Simulation summary

amorphous InGaZnO4, O atom (neighbours Ga at 1.84 Å (which has 4 O), In at 2.06 Å (4 O), In at 2.22 Å (6 O); 2.46 Å from the defect) at an O vacancy (charge +2; the missing O was bonded to 2 In and 1 Ga; nearest metals Ga at 2.1 Å, In at 2.5 Å, In at 2.5 Å, Ga at 2.6 Å and Ga at 3.3 Å), 1 eV broadening, energy scale calibrated to ZnO's measured peak by LAK with a full core hole on r2SCAN geometries (remark: such values missed their lab check; a learned potential made the glass) => onset of the O K-edge absorption (where the cross-section reaches 0.25 Mb) 531.58 eV, centroid of the O K-edge absorption (over 528 to 548 eV) 538.10 eV, peak energy of the O K-edge absorption (1st of 2 peaks) 535.5 eV, peak energy of the O K-edge absorption (2nd of 2 peaks) 540.3 eV